Relaxed structures from a DFT study of CH2C(C)CH adsorbed on Al/Cu-terminated η2-CuAl(001) (axes b < c < a)

They can include metastable forms and reference structures, such as a clean host or a free molecule. Learned potentials proposed many of the starting structures, and made any amorphous part.

A slab (Al60C4Cu55H3), relaxed in rev-vdW-DF2 with the first 80 atoms held:
122
Lattice="11.861 0 0 -5.7262 10.3872 0 0 0 27.5" pbc="T T F"
Al 3.222 1.439 6
Cu 5.719 1.651 6.026
Al -0.295 3.516 6
Cu 2.202 3.728 6.026
Al 8.048 5.594 6
Cu -1.315 5.806 6.026
Al 4.531 7.671 6
Cu 7.028 7.883 6.026
Al 1.013 9.749 6
Cu 3.511 9.961 6.026
Al 8.217 1.863 6.053
Al 4.699 3.94 6.053
Al 1.182 6.018 6.053
Al -2.335 8.095 6.053
Al 6.008 10.173 6.053
Cu 1.074 1.818 7.314
Cu 9.417 3.895 7.314
Cu 5.9 5.973 7.314
Cu 2.382 8.05 7.314
Cu -1.135 10.128 7.314
Cu 10.333 1.429 7.399
Cu 6.815 3.507 7.399
Cu 3.298 5.584 7.399
Cu -0.219 7.662 7.399
Cu -3.737 9.739 7.399
Al 5.745 1.694 8.638
Al 2.228 3.772 8.638
Al -1.29 5.849 8.638
Al 7.054 7.926 8.638
Al 3.536 10.004 8.638
Al 2.954 0.985 8.86
Al -0.563 3.063 8.86
Al 7.78 5.14 8.86
Al 4.263 7.217 8.86
Al 0.745 9.295 8.86
Al 0.163 0.276 9.083
Al 8.507 2.353 9.083
Al 4.989 4.431 9.083
Al 1.472 6.508 9.083
Al -2.046 8.586 9.083
Cu 7.436 0.541 10.321
Cu 3.919 2.618 10.321
Cu 0.401 4.696 10.321
Cu -3.116 6.773 10.321
Cu 5.227 8.851 10.321
Cu 4.834 0.152 10.406
Cu 1.317 2.229 10.406
Cu -2.201 4.307 10.406
Cu 6.143 6.384 10.406
Cu 2.625 8.462 10.406
Al 9.552 0.107 11.668
Cu 0.189 0.319 11.694
Al 2.686 0.531 11.72
Al 6.035 2.185 11.668
Cu 8.532 2.397 11.694
Al -0.832 2.608 11.72
Al 2.517 4.262 11.668
Cu 5.015 4.474 11.694
Al 7.512 4.686 11.72
Al -1 6.34 11.668
Cu 1.497 6.551 11.694
Al 3.995 6.763 11.72
Al -4.518 8.417 11.668
Cu -2.02 8.629 11.694
Al 0.477 8.841 11.72
Cu 7.404 0.486 12.982
Cu 3.886 2.564 12.982
Cu 0.369 4.641 12.982
Cu -3.148 6.718 12.982
Cu 5.195 8.796 12.982
Cu 4.802 0.097 13.067
Cu 1.284 2.175 13.067
Cu -2.233 4.252 13.067
Cu 6.111 6.33 13.067
Cu 2.593 8.407 13.067
Al 0.214 0.362 14.305
Al 8.557 2.44 14.305
Al 5.04 4.517 14.305
Al 1.523 6.595 14.305
Al -1.995 8.672 14.305
Al 5.784 1.775 14.498
Al 7.096 7.996 14.522
Al 3.581 10.083 14.526
Al 2.251 3.797 14.594
Al -1.274 5.861 14.631
Al 3.018 1.002 14.744
Al 7.762 5.183 14.714
Al 4.284 7.276 14.729
Al 0.776 9.349 14.737
Al -0.531 3.095 14.756
Cu 6.69 3.366 16.046
Cu 3.187 5.502 16.03
Cu -0.244 7.53 16.037
Cu 10.238 1.313 16.074
Cu 0.647 5.15 16.127
Cu -3.808 9.592 16.062
Cu 7.675 0.975 16.159
Cu 4.138 3.074 16.197
Cu -2.841 7.168 16.159
Cu 5.499 9.308 16.173
Al 0.588 1.025 17.11
Al 8.862 3.066 17.143
Al 5.344 5.138 17.133
Al -1.623 9.245 17.146
Cu 7.795 5.282 17.198
Cu 4.381 7.382 17.206
Cu 0.832 9.428 17.239
Cu 3.027 1.128 17.262
Al 5.491 1.292 17.271
Cu -0.58 3.241 17.295
Al 6.852 7.541 17.295
Al 3.283 9.58 17.256
Al 2.085 3.39 17.558
Al 1.879 7.134 17.58
Al -1.667 5.487 17.721
C 0.633 4.509 18.176
C 0.475 5.637 19.103
C -0.804 6.134 19.308
C 1.694 6.372 19.47
H 2.579 5.752 19.676
H -0.964 6.966 20.002
H 1.549 7.152 20.229

A slab (Al60C4Cu55H3), relaxed in rev-vdW-DF2 with the first 80 atoms held:
122
Lattice="11.861 0 0 -5.7262 10.3872 0 0 0 27.5" pbc="T T F"
Al 3.222 1.439 6
Cu 5.719 1.651 6.026
Al -0.295 3.516 6
Cu 2.202 3.728 6.026
Al 8.048 5.594 6
Cu -1.315 5.806 6.026
Al 4.531 7.671 6
Cu 7.028 7.883 6.026
Al 1.013 9.749 6
Cu 3.511 9.961 6.026
Al 8.217 1.863 6.053
Al 4.699 3.94 6.053
Al 1.182 6.018 6.053
Al -2.335 8.095 6.053
Al 6.008 10.173 6.053
Cu 1.074 1.818 7.314
Cu 9.417 3.895 7.314
Cu 5.9 5.973 7.314
Cu 2.382 8.05 7.314
Cu -1.135 10.128 7.314
Cu 10.333 1.429 7.399
Cu 6.815 3.507 7.399
Cu 3.298 5.584 7.399
Cu -0.219 7.662 7.399
Cu -3.737 9.739 7.399
Al 5.745 1.694 8.638
Al 2.228 3.772 8.638
Al -1.29 5.849 8.638
Al 7.054 7.926 8.638
Al 3.536 10.004 8.638
Al 2.954 0.985 8.86
Al -0.563 3.063 8.86
Al 7.78 5.14 8.86
Al 4.263 7.217 8.86
Al 0.745 9.295 8.86
Al 0.163 0.276 9.083
Al 8.507 2.353 9.083
Al 4.989 4.431 9.083
Al 1.472 6.508 9.083
Al -2.046 8.586 9.083
Cu 7.436 0.541 10.321
Cu 3.919 2.618 10.321
Cu 0.401 4.696 10.321
Cu -3.116 6.773 10.321
Cu 5.227 8.851 10.321
Cu 4.834 0.152 10.406
Cu 1.317 2.229 10.406
Cu -2.201 4.307 10.406
Cu 6.143 6.384 10.406
Cu 2.625 8.462 10.406
Al 9.552 0.107 11.668
Cu 0.189 0.319 11.694
Al 2.686 0.531 11.72
Al 6.035 2.185 11.668
Cu 8.532 2.397 11.694
Al -0.832 2.608 11.72
Al 2.517 4.262 11.668
Cu 5.015 4.474 11.694
Al 7.512 4.686 11.72
Al -1 6.34 11.668
Cu 1.497 6.551 11.694
Al 3.995 6.763 11.72
Al -4.518 8.417 11.668
Cu -2.02 8.629 11.694
Al 0.477 8.841 11.72
Cu 7.404 0.486 12.982
Cu 3.886 2.564 12.982
Cu 0.369 4.641 12.982
Cu -3.148 6.718 12.982
Cu 5.195 8.796 12.982
Cu 4.802 0.097 13.067
Cu 1.284 2.175 13.067
Cu -2.233 4.252 13.067
Cu 6.111 6.33 13.067
Cu 2.593 8.407 13.067
Al 0.214 0.362 14.305
Al 8.557 2.44 14.305
Al 5.04 4.517 14.305
Al 1.523 6.595 14.305
Al -1.995 8.672 14.305
Al 5.782 1.768 14.517
Al 2.277 3.829 14.511
Al -1.26 5.925 14.499
Al 7.108 8.01 14.52
Al 3.561 10.018 14.593
Al 2.975 1.018 14.737
Al 7.795 5.19 14.75
Al 4.315 7.228 14.731
Al 0.73 9.326 14.712
Al -0.55 3.118 14.768
Cu 10.295 1.241 16.045
Cu 7.68 0.908 16.081
Cu 4.212 3.04 16.143
Cu 6.789 3.322 16.099
Cu 3.217 5.422 16.058
Cu -0.333 7.502 16.051
Cu 5.452 9.244 16.099
Cu -3.896 9.649 16.121
Cu 0.652 5.106 16.15
Cu -2.892 7.201 16.154
Al 5.425 5.119 17.109
Al 1.88 7.214 17.114
Al -1.684 9.283 17.12
Cu 3.057 1.15 17.221
Cu 4.343 7.35 17.215
Cu 0.766 9.424 17.191
Al 5.546 1.296 17.304
Cu -0.369 3.231 17.326
Al 2.05 3.378 17.282
Cu 7.9 5.243 17.267
Al -1.531 5.43 17.264
Al 6.807 7.535 17.304
Al 8.865 2.936 17.429
Al 3.217 9.627 17.566
Al 0.584 0.887 17.688
C 10.345 1.834 18.078
C 10.547 0.809 19.122
C 3.921 10.153 19.274
C 0.058 0.772 19.659
H 0.443 1.722 20.061
H 4.076 9.466 20.117
H -5.427 10.298 20.291

A slab (Al60C4Cu55H3), relaxed in rev-vdW-DF2 with the first 80 atoms held:
122
Lattice="11.861 0 0 -5.7262 10.3872 0 0 0 27.5" pbc="T T F"
Al 3.222 1.439 6
Cu 5.719 1.651 6.026
Al -0.295 3.516 6
Cu 2.202 3.728 6.026
Al 8.048 5.594 6
Cu -1.315 5.806 6.026
Al 4.531 7.671 6
Cu 7.028 7.883 6.026
Al 1.013 9.749 6
Cu 3.511 9.961 6.026
Al 8.217 1.863 6.053
Al 4.699 3.94 6.053
Al 1.182 6.018 6.053
Al -2.335 8.095 6.053
Al 6.008 10.173 6.053
Cu 1.074 1.818 7.314
Cu 9.417 3.895 7.314
Cu 5.9 5.973 7.314
Cu 2.382 8.05 7.314
Cu -1.135 10.128 7.314
Cu 10.333 1.429 7.399
Cu 6.815 3.507 7.399
Cu 3.298 5.584 7.399
Cu -0.219 7.662 7.399
Cu -3.737 9.739 7.399
Al 5.745 1.694 8.638
Al 2.228 3.772 8.638
Al -1.29 5.849 8.638
Al 7.054 7.926 8.638
Al 3.536 10.004 8.638
Al 2.954 0.985 8.86
Al -0.563 3.063 8.86
Al 7.78 5.14 8.86
Al 4.263 7.217 8.86
Al 0.745 9.295 8.86
Al 0.163 0.276 9.083
Al 8.507 2.353 9.083
Al 4.989 4.431 9.083
Al 1.472 6.508 9.083
Al -2.046 8.586 9.083
Cu 7.436 0.541 10.321
Cu 3.919 2.618 10.321
Cu 0.401 4.696 10.321
Cu -3.116 6.773 10.321
Cu 5.227 8.851 10.321
Cu 4.834 0.152 10.406
Cu 1.317 2.229 10.406
Cu -2.201 4.307 10.406
Cu 6.143 6.384 10.406
Cu 2.625 8.462 10.406
Al 9.552 0.107 11.668
Cu 0.189 0.319 11.694
Al 2.686 0.531 11.72
Al 6.035 2.185 11.668
Cu 8.532 2.397 11.694
Al -0.832 2.608 11.72
Al 2.517 4.262 11.668
Cu 5.015 4.474 11.694
Al 7.512 4.686 11.72
Al -1 6.34 11.668
Cu 1.497 6.551 11.694
Al 3.995 6.763 11.72
Al -4.518 8.417 11.668
Cu -2.02 8.629 11.694
Al 0.477 8.841 11.72
Cu 7.404 0.486 12.982
Cu 3.886 2.564 12.982
Cu 0.369 4.641 12.982
Cu -3.148 6.718 12.982
Cu 5.195 8.796 12.982
Cu 4.802 0.097 13.067
Cu 1.284 2.175 13.067
Cu -2.233 4.252 13.067
Cu 6.111 6.33 13.067
Cu 2.593 8.407 13.067
Al 0.214 0.362 14.305
Al 8.557 2.44 14.305
Al 5.04 4.517 14.305
Al 1.523 6.595 14.305
Al -1.995 8.672 14.305
Al 5.807 1.766 14.5
Al 2.27 3.853 14.492
Al -1.274 5.954 14.542
Al 7.109 7.947 14.536
Al 3.575 10.083 14.518
Al 7.811 5.184 14.746
Al 4.249 7.265 14.73
Al 0.765 9.343 14.729
Al 2.992 1.056 14.808
Al -0.537 3.107 14.75
Cu -3.871 9.653 15.952
Cu 10.33 1.232 16.113
Cu 6.758 3.328 16.065
Cu 0.662 5.109 16.115
Cu 3.243 5.415 16.061
Cu -0.275 7.537 16.068
Cu 5.463 9.216 16.064
Cu 7.729 0.952 16.17
Cu 4.193 3.01 16.171
Cu -2.743 7.293 16.442
Al 8.97 3.015 17.124
Al 1.899 7.166 17.129
Al 5.483 1.166 17.22
Al 1.987 3.341 17.235
Al 5.425 5.082 17.154
Cu 7.897 5.242 17.204
Cu 0.935 9.407 17.233
Cu -0.423 3.158 17.25
Al -1.466 5.392 17.305
Cu 4.345 7.331 17.26
Al 3.383 9.601 17.331
Cu 3.057 1.12 17.368
Al 6.767 7.512 17.368
Al 0.538 0.857 17.519
C -3.593 8.704 17.712
Al -1.41 9.009 17.817
C -3.318 9.504 18.909
C 1.811 0.403 18.977
C -2.216 8.987 19.718
H 1.942 0.966 19.911
H -2.283 7.914 19.947
H -1.865 9.603 20.551
